DFT results

- Mg₂NdP₂ (P-3m1): r2SCAN meta-GGA shear modulus 51 GPa, Young's modulus 126 GPa
- BiLu₂O₂ (P-3m1): r²SCAN+rVV10 shear modulus 33 GPa, Young's modulus 90 GPa
- Sc2Te3 (R-3): r²SCAN+rVV10 shear modulus 28 GPa, Young's modulus 69 GPa
- layered perovskite Nb₂Sr₂O₇ (Cmc2₁): r2SCAN meta-GGA shear modulus 62 GPa, Young's modulus 155 GPa
- ordered PtSn₀.₅Ge₀.₅ (P-6m2): r2SCAN meta-GGA shear modulus 39 GPa, Young's modulus 107 GPa
- Cs2Ni3Ge5 (R-3m): r²SCAN+rVV10 shear modulus 17 GPa, Young's modulus 42 GPa
- CoTh (R-3m): r²SCAN+rVV10 shear modulus 17 GPa, Young's modulus 46 GPa
- AlGaAs₂O₈ (P-1): r²SCAN+rVV10 shear modulus 146 GPa, Young's modulus 364 GPa
- Tm₅RbTeS₇ (Cm): r²SCAN+rVV10 shear modulus 25 GPa, Young's modulus 63 GPa
- TiO₂ (Pm-3m): r²SCAN+rVV10 shear modulus 42 GPa, Young's modulus 115 GPa [experiment: TiO2 (rutile, P42/mnm): shear modulus = 115 GPa (isotropic average), Young's modulus = 277 GPa]
- cubic double perovskite TaAlSr₂O₆: r2SCAN meta-GGA shear modulus 119 GPa, Young's modulus 295 GPa
- Mg₇Sr₂As₆ (P-31m): r2SCAN meta-GGA shear modulus 36 GPa, Young's modulus 89 GPa